Computed values

[VASP (PBE)] B impurity in strained Si(001) under As (ε = +3%, Δμ_As = 0 eV): potential for clearing = -0.829 eV, distance in chemical potential to a phase boundary = 0.76 eV, segregation energy ΔE_seg = 0.288 eV